Task: estimate the r2SCAN+rVV10 result for CdIn4Br6 [P4/mnc].
Answer: maximum phonon frequency 177 cm-1, zone-center wavenumber νLO of the highest longitudinal mode 176 cm-1, average phonon frequency 73 cm-1, TD derived from the average phonon frequency 140 K, widest gap in the phonon density of states 23 cm-1 and zero-point energy (ZPE) 13.6 meV per atom

Task: estimate the r2SCAN+rVV10 result for Zn4Te3Se [P-43m].
Answer: maximum phonon frequency 218 cm-1, zone-center wavenumber νLO of the highest longitudinal mode 218 cm-1, average phonon frequency 134 cm-1, TD derived from the average phonon frequency 258 K, widest gap in the phonon density of states 10 cm-1 and zero-point energy (ZPE) 25.0 meV per atom

Q: What does r²SCAN give for RuTiSr4O8 [Cmmm, orthorhombic] (remark: may be too low, without LO-TO splitting)?
A: The maximum phonon frequency is 792 cm-1.

Q: What does r²SCAN give for BeCu2GeS4 [I-42m, tetragonal]?
A: The maximum phonon frequency is 562 cm-1, the zone-center wavenumber νLO of the highest longitudinal mode is 561 cm-1, the average phonon frequency is 255 cm-1, the TD derived from the average phonon frequency is 489 K, the widest gap in the phonon density of states is 77 cm-1 and the zero-point energy (ZPE) is 47.4 meV per atom.